Computed values

r2SCAN with HSE06's shift run on a-Si0.77Al0.23O1.371N0.343 (remark: a learned potential made the glass) finished: calculated Eg (Tauc) = 6.10 eV, refractive index at 633 nm = 1.615